Calculated properties

Formula	Case	Theory	Remark	Intrinsic activation energy of the surface step, from the adsorbed reactant [eV]
the reaction Rh(acac)3* → Rh(CH3C(O)CHC(CH2)O)(acac)2* + H* on Rh(211) precovered with 11.2 B per nm²	1.78 nm² cell, acac: acetylacetonate	RPBE//rev-vdW-DF2	the surface itself rearranges; the reactant is unbound in this method, so this means little	0.95
the reaction Ru(CO)4* → Ru(CO)3* + CO* on Ru(0001) precovered with 7.9 NH per nm²	1.02 nm² cell	RPBE//rev-vdW-DF2	a ligand is bound by another atom than usual; the layer rearranges into a higher form than its reference, and a lower one may exist; the top lies below the separated reactants or products	-0.29